## PmAl3 in P63/mmc
anisotropic Eliashberg theory in r²SCAN results
anisotropic Eliashberg Tc (r2SCAN): 0.0 K

## orthorhombic La3Au8Al3 intermetallic in Immm
anisotropic Eliashberg theory in r²SCAN results
anisotropic Eliashberg Tc (r2SCAN): 0.9 K

## orthorhombic CaCuAs2 (calcium copper arsenide) in Pnma
anisotropic Eliashberg theory in r²SCAN results
anisotropic Eliashberg Tc (r2SCAN): 1.6 K

## Ti4TaN5 in I4/m
anisotropic Eliashberg theory in r²SCAN results
anisotropic Eliashberg Tc (r2SCAN): 15.2 K

## orthorhombic Er4CdS2 (erbium cadmium sulfide) in Cmcm
anisotropic Eliashberg theory in r²SCAN results
anisotropic Eliashberg Tc (r2SCAN): 0.2 K

## CaZn2 in Imma
anisotropic Eliashberg theory in r²SCAN results
anisotropic Eliashberg Tc (r2SCAN): 0.1 K

## tetragonal Cu5S4 (copper sulfide) in I-42m
anisotropic Eliashberg theory in r²SCAN results
anisotropic Eliashberg Tc (r2SCAN): 0.0 K

## orthorhombic W3CoB3 (tungsten cobalt boride) in Cmcm
anisotropic Eliashberg theory in r²SCAN results
anisotropic Eliashberg Tc (r2SCAN): 0.2 K

## monoclinic Zr4BN2 in C2/m
anisotropic Eliashberg theory in r²SCAN results
anisotropic Eliashberg Tc (r2SCAN): 1.0 K

## rhombohedral Lu3Pt4 intermetallic in R-3
anisotropic Eliashberg theory in r²SCAN results
anisotropic Eliashberg Tc (r2SCAN): 0.0 K

## tetragonal Sc2Ni2In intermetallic in P4/mbm
anisotropic Eliashberg theory in r²SCAN results
anisotropic Eliashberg Tc (r2SCAN): 0.0 K

## NdPt2B in P6222
anisotropic Eliashberg theory in r²SCAN results
anisotropic Eliashberg Tc (r2SCAN): 0.0 K